ZrRuSi (space group Ima2, No. 46) by HSE => formation energy per atom -1.1 eV/atom
HfIrSi5 (space group P4/mmm, No. 123) by GGA-PBEsol => formation energy per atom -0.1 eV/atom
NbSiC2 (space group R3m, No. 160) by HSE (remark: doubtful: it includes the strain energy of another functional's geometry) => formation energy per atom 0.1 eV/atom
Na2BaMnP2O8 (space group P-3m1, No. 164) by GGA-PBEsol => formation energy per atom -2.4 eV/atom
Al3PAs2 (space group P-3m1) by OFR2 => formation energy per atom -0.3 eV/atom
ZnHfO3 (space group R-3c) by DFT-LDA (remark: doubtful: it includes the strain energy of another functional's geometry) => formation energy per atom -2.9 eV/atom
CsSrCaO6Cl (space group R3, No. 146) by r2SCAN-L (remark: doubtful: it includes the strain energy of another functional's geometry) => formation energy per atom -1.1 eV/atom
Bi2SbTe4 (space group Imma, No. 74) by GGA-PBEsol => formation energy per atom -0.1 eV/atom
Ti3Nb3Ge4 (space group Amm2) by LAK (remark: doubtful: it includes the strain energy of another functional's geometry) => formation energy per atom -0.6 eV/atom
POBr3 (space group Pmn21) by r2SCAN+D4 (remark: doubtful: it includes the strain energy of another functional's geometry) => formation energy per atom -1.0 eV/atom [lab value: POBr3 (Pnma): formation enthalpy -458.1 kJ/mol, or -0.9496 eV/atom (298 K)]
Hf3ZrFe4 (space group P4/mmm, No. 123) by GGA-PBEsol => formation energy per atom -0.3 eV/atom
Ag2InF5 (space group Cmcm, No. 63) by GGA-PBEsol => formation energy per atom -1.6 eV/atom
Ag4Mg5In (space group P4/mmm) by vdW-DF-cx (remark: doubtful: it includes the strain energy of another functional's geometry) => formation energy per atom -0.2 eV/atom
Cr2S2ClI (space group Pmm2, No. 25) by HSE (remark: doubtful: it includes the strain energy of another functional's geometry) => formation energy per atom -1.0 eV/atom
SrCuCl4 (space group I4/mcm, No. 140) by GGA-PBEsol => formation energy per atom -1.5 eV/atom
Cr2Pd2AgAu3 (space group Fmmm, No. 69) by r²SCAN => formation energy per atom -0.1 eV/atom
Zr2V3Mo2 (space group R-3m) by HSE (remark: doubtful: this method may have relaxed the cell to another structure than the given one) => formation energy per atom 0.2 eV/atom
MgAlGaHfO6 (space group R3, No. 146) by HSE => formation energy per atom -2.9 eV/atom
Sn6Se5Te (space group P-3m1) by HSE (remark: doubtful: it includes the strain energy of another functional's geometry) => formation energy per atom -0.4 eV/atom
Na3InCl6 (space group R3) by r²SCAN => formation energy per atom -1.8 eV/atom
NaAuS2 (space group Cmcm) by r²SCAN => formation energy per atom -0.6 eV/atom
Zr5Si2C3 (space group R-3m, No. 166) by r²SCAN => formation energy per atom -0.9 eV/atom
In5N2P2Sb (space group R3m, No. 160) by HSE (remark: doubtful: it includes the strain energy of another functional's geometry) => formation energy per atom 0.1 eV/atom
CaGeP2O8 (space group C2/c, No. 15) by r²SCAN (remark: doubtful: it includes the strain energy of another functional's geometry) => formation energy per atom -2.6 eV/atom